DFT results

Crystal & System & Theory & Remark & Result \\
\hline
the transition state for diffusion of F into the Si-terminated IrSi(011) surface & axes b < a < c, the most weakly bound atom of an adsorbed layer of 5.1 F atoms/nm² (4 per cell), with the others left on the surface, between its most stable site up to 2.15 Å deep and that 2.15 to 4.3 Å deep & rev-vdW-DF2 & a whole plane shifted sideways, so it may depend on the slab's size & lower frequency of the two F modes orthogonal to the reaction coordinate in a rigid host 291 cm⁻¹; F vibrational frequency (higher of two transverse modes, frozen lattice) 476 cm⁻¹ \\
subsurface interstitial F under the Si-terminated NiSi2(111) surface & the most weakly bound atom of an adsorbed layer of 5.9 F atoms/nm² (3 per cell), with the others left on the surface, most stable site 2.58 to 5.16 Å deep & rev-vdW-DF2 & - & vibrational wavenumber of F in the frozen host (lowest of its three modes) 166 cm⁻¹; F vib. freq. (fixed host, 2nd highest of 3 modes) 187 cm⁻¹; highest of three vibrational eigenfrequencies with only the F atom free to move 205 cm⁻¹ \\
one additional F atom incorporated in an amorphous Ti$_{47}$N$_{33}$O$_{20}$ matrix & one cell, ground-state site, nearby Ti at 2.05, 2.23 and 2.25 Å & r²SCAN & a most stable site has a host atom moved to another place, and a lower one may have been missed; a learned potential made the glass & vibrational frequency ν$_{min}$ of F (lowest of 3 modes, fixed host) 194 cm⁻¹; intermediate of the three vibrational eigenfrequencies of the F atom in a static host 239 cm⁻¹; vibration frequency of the stiffest of the three fluorine modes in a static host 379 cm⁻¹ \\
one additional F atom incorporated in an amorphous Al$_{60}$Ti$_{40}$ matrix & single-cell value, site of lowest energy, neighbors Ti (2.05 Å), Ti (2.05 Å), Ti (2.08 Å), Ti (2.12 Å) & r²SCAN & a learned potential made the glass & vibrational frequency ν$_{min}$ of F (lowest of 3 modes, fixed host) 327 cm⁻¹; intermediate of the three vibrational eigenfrequencies of the F atom in a static host 339 cm⁻¹; vibration frequency of the stiffest of the three fluorine modes in a static host 424 cm⁻¹ \\